Simulation summary

crystal; symmetry; case; theory; remark; result
amorphous In-Ga-Zn oxide (In:Ga:Zn = 1:3:2); -; "O atom (neighbours Ga at 1.93 Å (which has 3 O), Ga at 1.97 Å (4 O), Zn at 2.10 Å (5 O), In at 2.27 Å (5 O); 2.87 Å from the defect) at an O vacancy (charge 0; the missing O was bonded to 2 Ga and 1 Zn; nearest metals Ga at 1.5 Å, Ga at 1.5 Å, Zn at 2.0 Å, Ga at 2.9 Å and Zn at 3.5 Å)"; r²SCAN with half a core hole; "such values missed their lab check; a learned potential made the glass"; "ΔE_onset (O K-edge XAS, relative to the same atom without the defect) -0.47 eV; defect-induced shift of the same atom's O K-edge absorption centroid -0.09 eV"
gas-phase addition of HI to OsO4 to form OsO3(OH)I; -; -; transition-state theory with Eckart tunneling on ωB97M-V//ωB97X-D3(BJ); "not checked against measurements; may be far slower at low pressure"; "log10 of the per-collision reaction probability at 100 °C in the high-pressure limit -15.8; log10 of the per-collision reaction probability at 200 °C in the high-pressure limit -13.2; log10 of the per-collision reaction probability at 300 °C in the high-pressure limit -11.4; log10 of the per-collision reaction probability at 400 °C in the high-pressure limit -10.1"
RhSi; Pnma; Ag interstitial; r2SCAN meta-GGA; "not checked against measurements; it pushes an atom of Rh off its site"; heat of solution of Ag from bulk silver 4.08 eV
dissociation of adsorbed Ni(CH2CHCH2)2 into adsorbed Ni(CH2CHCH2)(CH2CHCH) and adsorbed H on the Si-terminated (111) surface of NiSi2 precovered with 7.8 H per nm²; -; in-plane cell area 1.15 nm²; RPBE//rev-vdW-DF2; "the barrier may be too high, as the path starts above the reactants' lowest state; the layer rearranges into a higher form than its reference, and a lower one may exist"; "apparent activation energy relative to the gas-phase reactant 1.89 eV; TS energy shift, covered minus clean surface, gas-referenced 1.99 eV"
amorphous In-Ga-Zn-O (In:Ga:Zn = 3:1:2); -; "Zn atom (neighbours O at 1.95, 2.02 and 2.03 Å; H at 1.75 Å; nearest metal In at 2.93 Å; 1.74 Å from the defect) at an O vacancy holding one H (charge -1; as H on metal; the missing O was bonded to 1 In and 3 Zn; nearest metals Zn at 1.7 Å, Zn at 1.9 Å, In at 2.0 Å, Zn at 2.1 Å and Zn at 3.3 Å)"; HSE06 ΔSCF on r²SCAN geometries; "not checked against measurements; a learned potential made the glass; it may ionize in a larger cell; metals trap two of the electrons, and in HSE06 such forms are almost never as stable as charge +1; without the cell's charged background, about 0.2 eV higher per unit of positive charge"; Zn 2p XPS binding energy shift vs. the mean over Zn atoms in the defect-free film 0.07 eV
a shorted capacitor of polar (Pca21) ZrO2 (111) between Ru(0001) electrodes; -; 10 cation planes thick, hcp Ru strained to fit the film, abrupt single-domain model, polarization counted from cubic fluorite, planes counted from the interface that the polarization points away from; r²SCAN+rVV10; not checked against measurements; "out-of-plane component of the cation–anion relative polar displacement for cation layer 7 0.18 Å; out-of-plane component of the cation–anion relative polar displacement for cation layer 8 0.18 Å; out-of-plane component of the cation–anion relative polar displacement for cation layer 9 0.18 Å; out-of-plane component of the cation–anion relative polar displacement for cation layer 10 0.23 Å"
gas-phase dissociative electron attachment e⁻ + LaCl2(OEt) → LaCl2⁻ + OEt; -; -; CCSD(T)//ωB97X-D3(BJ); "not checked against measurements; a structure keeps a stray imaginary mode"; thermochemical reaction threshold ΔE(0 K) 3.63 eV
C2H4 on freestanding 1L-WS2; -; molecularly adsorbed at 0.72 per nm²; r²SCAN+rVV10; -; "total Bader charge summed over the adsorbate atoms, net of nuclear charge 0.01 e; E_vac(after adsorption) − E_vac(before adsorption) -0.04 eV"